At the r²SCAN level, the (100) surface of Nb4WSi3 [I4/mcm] shows a γ_surf of 2.7 J/m².

At the r2SCAN+rVV10 level, a (101̄4)-oriented ordered PbTe₀.₅S₀.₅ surface [R3̄m] shows a γ_surf of 0.4 J/m².

According to r²SCAN, a (121)-oriented NaTa₃O₈ surface [Ibam] has a γ_surf of 1.2 J/m².

According to r²SCAN, a (101)-oriented PaZrCo surface [P4/mbm] (non-spin-polarized) has a γ_surf of 1.7 J/m².

According to r²SCAN, a (112̄)-oriented ordered Hf₀.₅Ti₂.₅N₂ surface [C2/m] has a γ_surf of 1.7 J/m².

At the r²SCAN level, a (100)-oriented perovskite yttrium scandate surface shows a γ_surf of 1.4 J/m².

At the r²SCAN level, a (041)-oriented Ti₂Zn₂In surface [Cmmm] shows a γ_surf of 1.4 J/m².

At the r²SCAN level, a (21̄1̄4)-oriented BiInTeO₆ surface [P3̄1c] shows a γ_surf of 0.9 J/m².

At the r²SCAN level, a (111)-oriented Y₄MgPd surface [F4̄3m] shows a γ_surf of 1.0 J/m².

According to r²SCAN, a (111)-oriented Gd₂₄Ga₇SbO₄₈ surface [Cm] has a γ_surf of 1.1 J/m².

At the r²SCAN level, the (001) surface of Ca4SnN4 [P-1] (remark: may be polar) shows a γ_surf of 1.1 J/m².

According to r2SCAN+rVV10, a (100)-oriented ordered ZnSn₀.₅Si₀.₅As₂ surface [I4̄] has a γ_surf of 0.9 J/m².